Calculated properties

compound; space group; functional; formation enthalpy [eV per atom]
O7 Ru2 V1; P21/c; r2SCAN+rVV10; -1.6